Computed values

Crystal & Symmetry & System & Theory & Remark & Result \\
\hline
Ge(111) with a monolayer of H (one on each outermost Ge atom) & - & etch step (*Ge)2Ge(OH)2 + H2O(g) + NH3(g) → (*Ge)Ge(OH)3 + *GeH + NH3(g) (H2O breaking the Ge-Ge back bond, with NH3 as the proton's relay; once the site has reacted with 1 H2O), periodic slab with a lateral area of 1.25 nm² & HSE06-D3(BJ)//r²SCAN+rVV10 & r2SCAN+rVV10 missed its lab check on barriers; a higher saddle may lie on the way; the saddle covers only a later part of the step; the saddle covers only part of the step & reverse activation energy relative to the adsorbed products 1.06 eV \\
rhombohedral perovskite lanthanum aluminum oxide & - & substitutional Co on the Al site (CoAl), total magnetization (μB): 2 for q = 0, 3 for q = -1, metastable minimum for q = 0 & HSE06 + one-dimensional multiphonon theory & a lower electronic state was found; other routes probably dominate; such values missed their lab check badly, and real capture can be far faster & direct multiphonon hole capture cross-section at 300 K, charge state -1 1.1e-16 cm²; direct multiphonon hole capture cross-section at 150 K, charge state -1 1.2e-16 cm²; direct multiphonon hole capture cross-section at 450 K, charge state -1 1.5e-16 cm²; C_p (300 K, direct multiphonon capture, defect charge q = -1 before capture) 7.9e-10 cm³/s; apparent activation energy E_σ for hole capture at charge -1, from the cross-section near 300 K 0.01 eV \\
the reaction Ni(EtCp)2(g) + 2 CH3OH(g) → Ni(s) + 2 HCHO(g) + 7 C2H2(g) + 4 H2(g) & - & - & r²SCAN+rVV10//rev-vdW-DF2 & this method missed its lab check, putting depositions too far uphill & reaction energy (electronic) 20.41 eV; Gibbs free energy change at 200 °C for gaseous reactants and products each at 1 bar 11.69 eV; Gibbs free energy change at 300 °C for gaseous reactants and products each at 1 bar 10.21 eV; Gibbs free energy change at 400 °C for gaseous reactants and products each at 1 bar 8.71 eV \\
cubic TaC (tantalum(IV) carbide) & Fm-3m, no. 225 & Cr_i diffusion & PBEsol on r²SCAN geometries & not checked against measurements & 3D migration barrier 1.22 eV; formation energy of the highest transition state for Cr migration, referenced to bulk Cr 8.30 eV \\
wurtzite zinc monoxide & P63mc, no. 186 & defect pair of substitutional Ga on the Zn site and substitutional N on the O site (GaZn–NO), lowest formation energy configuration for each q & HSE06 & not checked against measurements & (+/0) level relative to the valence band maximum 0.60 eV; pressure derivative of the (+1/0) level position above the valence-band maximum -16 meV/GPa; pressure dependence of the (+1/0) level depth below E_C, d(E_C − E_T)/dP 33 meV/GPa \\
H2SO5-induced oxidation in water of the Si–Ge linkage in a SiH(GeH3)2–GeH3 cluster representing SiGe & - & one-step oxidation mechanism, with 3 additional explicit waters, etchant as a preformed complex at 1 M & B3LYP-D4/C-PCM & this method missed its lab check; ωB97M-V's barriers for Ge and SiGe are far above those from measured etch rates & Gibbs free energy increase at 25 °C between the two points that define the ωB97M-V barrier 126.9 kJ mol⁻¹ \\
amorphous 10:1:1 indium-gallium-zinc oxide & - & O atom (neighbours In at 2.07 Å (which has 5 O), In at 2.12 Å (6 O), In at 2.13 Å (6 O); 2.69 Å from the defect) at interstitial H (charge -1; as H on metal; nearest metals In at 1.8 Å, Ga at 2.3 Å, In at 2.9 Å, In at 2.9 Å and In at 3.7 Å) & r2SCAN & such values missed their lab check; a learned potential made the glass; usually not the lowest form at this charge; the sign means little, as η is near 1 & C_Q(¹⁷O) -3.54 MHz; EFG asymmetry parameter η 0.99 \\
a single Al adatom on Mo(211) & - & - & r²SCAN+rVV10 & the slab's magnetism may be an artefact & shortest distance to an Mo atom at the most stable adsorption site 2.59 Å; height h at the preferred adsorption site, above the top atom of the clean surface 1.23 Å; Bader charge in the ground-state adsorption site 0.45 e; unsigned Hirshfeld spin moment of the adatom in its ground-state adsorption site 0.01 Bohr magnetons \\
wurtzite gallium mononitride & P63mc, no. 186 & defect pair of substitutional In on the Ga site and substitutional Mg on the Ga site (InGa–MgGa), charge -1, Cs symmetry, local vibrational mode: the 2nd highest of 3, in a phonon gap & r2SCAN & its lab check passed, but had no case like this & Δω_harm (²⁴Mg → ²⁶Mg at the defect Mg) -6.2 cm-1 \\
gaseous TaCl2Br2 & - & name: dibromodichlorotantalum & binary-encounter-Bethe (BEB) theory on G0W0 levels//ωB97X-D3(BJ) & not checked against measurements & electron-impact total ionization cross section (TICS) at 50 eV 19.4 Å²; electron-impact total ionization cross section (TICS) at 70 eV 19.8 Å²; electron-impact total ionization cross section (TICS) at 100 eV 18.7 Å²; electron-impact total ionization cross section (TICS) at 200 eV 14.2 Å²; electron-impact total ionization cross section (TICS) at 500 eV 8.08 Å²; electron-impact total ionization cross section (TICS) at 1000 eV 4.83 Å² \\
HfSiO4 & I41/amd & Al on Si's site next to a vacancy of O, charge +1 & r2SCAN & - & q_Bader(O) averaged over 2 atoms 3.3 Å from the defect center -1.48 e; O Bader charge (one atom, 3.4 Å from the defect center) -1.50 e; Hf Bader charge (one atom, 3.5 Å from the defect center) 2.70 e; q_Bader(O) averaged over 2 atoms 3.8 Å from the defect center -1.49 e; Si Bader charge (one atom, 4.0 Å from the defect center) 3.18 e; Si Bader charge (one atom, 5.1 Å from the defect center) 3.18 e \\
Al(C2H5)3Cl adsorbed on the Al/Cu-terminated (101) surface of θ-CuAl2 & - & - & r²SCAN+rVV10//rev-vdW-DF2 & the same calculation in rev-vdW-DF2 missed its lab check & E_form using solid Al and CH4, HCl and H2 gases as references 2.32 eV \\
alpha-cristobalite SiO2 (101) surface carrying 4.9 × 10¹⁴ single silanols/cm² & - & band of the antisymmetric Hf-Cl stretch of Cl bonded to Hf (one mode per cell) at the reacting site after the step Mg-O-H* + HfCl4 → Mg-O-HfCl3* + HCl (earlier: MgCp2 binds at O-H and loses Cp as CpH, then H2O replaces the grafted group's Cp with OH, releasing CpH), lateral cell size 1.6 nm² & PBEsol & the product may have lower forms & bond length averaged over the stretching bonds 2.326 Å \\
clean Cu2O(111) & - & surface Cu atom (bonded to O; 0.9 Å below the adsorbate-free surface's top heavy atom; one of 4 alike) beside reacted GaMe3 (split into C2H6Ga (on O) and CH3O (with O from the slab, with no bond to the surface)), areal coverage of 0.81 per square nanometer & r²SCAN+rVV10 & another termination may be more stable; the surface is metastable, as it has a lower form; includes a rearrangement of the slab; other products may be lower & r(Cu-O) 1.86 Å \\
the gas-phase ligand exchange Co(acac)2 + SiH2Cl2 → Co(acac)Cl + SiH2ClOC(CH3)(CHC(CH3)(O)) & - & acac: acetylacetonate & transition-state theory with Eckart tunneling on ωB97M-V//ωB97X-D3(BJ) & not checked against measurements & log₁₀ of the rate coefficient in cm³ molecule⁻¹ s⁻¹ at 100 °C in the high-pressure limit -18.9; log₁₀ of the rate coefficient in cm³ molecule⁻¹ s⁻¹ at 200 °C in the high-pressure limit -18.2; log₁₀ of the rate coefficient in cm³ molecule⁻¹ s⁻¹ at 300 °C in the high-pressure limit -17.7; log₁₀ of the rate coefficient in cm³ molecule⁻¹ s⁻¹ at 400 °C in the high-pressure limit -17.3 \\
hexafluoroacetylacetone (enol) adsorbed on hydroxylated β-Ga2O3(010), with 5.8 terminal OH and 5.8 bridging OH per nm² & - & associative (non-dissociative) adsorption at 0.73 nm⁻² & HSE06-D3//r²SCAN+rVV10 & not checked against measurements & adsorption energy, negative when adsorption is favourable -0.99 eV \\
monoclinic zirconium oxide & P21/c, no. 14 & defect pair of substitutional Nb on the Zr site and an O self-interstitial (Nb_Zr–O_i), charge -2, spin 1/2, about C1 symmetry, nucleus: O with 1 Nb at 2.04 Å, 3 Zr at 2.14 to 2.85 Å and 1 O at 2.32 Å, 2.04 Å from the atom with the most spin & HSE06 & - & ¹⁷O isotropic hyperfine coupling constant 0.90 MHz; ¹⁷O anisotropic HFCC A_aniso (A∥ = A_iso + 2A_aniso) -4.13 MHz; ¹⁷O quadrupole coupling constant -2.01 MHz; EFG asymmetry parameter η 0.41; Voronoi spin population of the atom 0.024 electrons; integrated p spin density inside the atomic PAW sphere 0.006 electrons \\
HfO2-on-silicon system with (001) substrate orientation & - & Si atom (bonded to 1 O at 1.70 Å and 2 Si at 2.41 to 2.43 Å; 3.9 Å from the defect's centre; 0.3 Å into the Si from the interface) at an O vacancy with added H (charge +1; 1.7 Å into the amorphous HfO2 from the interface) in a stack & HSE06 ΔSCF & atoms' shifts narrowly missed their lab check; one small model of the interface; atoms move off their sites; the passivant doesn't stay bonded at the defect; the frozen core made Si's shifts 12% too large in test molecules & change in the same atom's Si 2p binding energy on introducing the defect -0.55 eV \\
polar Pca2₁ ZrO2 containing Nd on 6.25% of cation sites together with compensating O-site vacancies on 1.56% of O sites & - & 0% biaxially strained (111) film, disorder represented by a single Zr30Nd2O63 SQS, concerted polarization flip via Pbcm as the oxygens pass between cations from one side of their plane to the other & r2SCAN & the same calculation in r2SCAN+rVV10 missed its lab check; real films switch at far lower fields & intrinsic coercive field from the maximum slope of the switching path, forward 15.4 MV/cm; intrinsic coercive field from max. dE/dP along the path, backward switching 14.7 MV/cm \\
diamond cubic elemental silicon & - & defect pair of a substitutional Pt impurity and a Na interstitial (Pt_Si–Na_i), lowest formation energy configuration for each q & HSE06 & the spin is unsure & ε(0/-1) − E_VBM at ΔV/V = -1.5% (hydrostatic) 0.885 eV; ε(0/-1) − E_VBM at ΔV/V = +1.5% (hydrostatic) 0.895 eV; charge transition level ε(0/-1) relative to the VBM at -2% biaxial strain in the (001) plane, most favorable defect orientation 0.829 eV; charge transition level ε(0/-1) relative to the VBM at +2% biaxial strain in the (001) plane, most favorable defect orientation 0.638 eV; ε(0/-1) − E_VBM for the lowest-energy orientation under [110] uniaxial stress at -1% strain 0.821 eV; ε(0/-1) − E_VBM for the lowest-energy orientation under [110] uniaxial stress at +1% strain 0.856 eV \\
surface obtained by adding 4.7 O atoms per nm² to bare W(110) & - & recoil ejection of WO from the surface, WO with its shared ligands kicked outward normal to the surface, its W bonded to 10 surface W and 1 surface O atoms, its O atoms making 2 bonds to surface W, W 1.15 Å under the uppermost atom, 0.85 nm², 0 K, one run at 16.07 eV recoil & r²SCAN molecular dynamics & - & zenith angle of the direction of travel as the ejected W clears the surface 16 degrees; lateral kinetic energy of the W atom as it clears the surface 0.14 eV; kinetic energy of the substrate when W clears the surface 1.95 eV; maximum substrate atom displacement at the moment of W escape 1.79 Å \\
GeO2-on-germanium system with (001) substrate orientation & - & O atom (bonded to 1 H at 0.98 Å and 2 Ge at 1.89 to 2.04 Å; bonded to the added H; 0.5 Å into the amorphous GeO2 from the interface) at interstitial H (charge +1; 0.1 Å into the amorphous GeO2 from the interface) in a stack & PBEsol ΔSCF on HSE06 geometries & atoms' shifts narrowly missed their lab check; one small model of the interface & O 1s CLS vs. mean BE inside defect-free a-GeO2 1.43 eV; initial-state O 1s CLS vs. the mean line of the defect-free a-GeO2 interior 1.82 eV; O 1s final-state shift, referenced to the mean peak position in the interior of the pristine amorphous GeO2 -0.39 eV \\
La- and V-codoped o-HfO2 (Pca2₁), La at 6.25% and V at 6.25% of the cation sublattice & - & relaxed lattice parameters and positions (zero stress), one Hf28La2V2O64 SQS, no configurational averaging & r²SCAN+rVV10 & - & effective CN of O 3.1; mean bond length at O sites 2.099 Å \\
amorphous In-Ga-Zn oxide (In:Ga:Zn = 2:1:3) & - & Zn atom (neighbours O at 1.92, 2.09 and 2.13 Å; H at 1.54 Å; nearest metal Zn at 3.04 Å; 1.54 Å from the defect) at an O vacancy with one H 3.6 Å away (charge -1; as H on metal; the missing O was bonded to 1 In, 2 Ga and 1 Zn; the metals nearest to the vacant site are Ga at 1.3 Å, In at 1.7 Å, Zn at 2.7 Å, Ga at 3.1 Å and Zn at 3.3 Å) & LAK on r²SCAN geometries & such values missed their lab check; a learned potential made the glass; metals trap two of the electrons, and in HSE06 such forms are almost never as stable as charge +1 & C_Q(⁶⁷Zn) -38.5 MHz; EFG asymmetry parameter η 0.32 \\